First-principles data

hydroxylated (101) face of α-cristobalite SiO2 with 4.9 OH nm⁻² present as single silanols, band of the Si-O stretch of O bonded to Hf and Si (mixed with the Hf-O stretch of O bonded to Hf and Si; one mode per cell) at the reacting site after the step O-HfCl3* + H → O-HfCl2* + HCl (earlier: HfCl4 binds at O-H and loses Cl as HCl), cell covering 1.6 square nanometres / r2SCAN+rVV10 (remark: the product may have lower forms) / bond length averaged over the stretching bonds: 1.608 Å / longitudinal interatomic force constant (Cartesian IFC) of the bond: 26.0 eV/Å² / assigned motion's contribution to the vibrational band: 58 %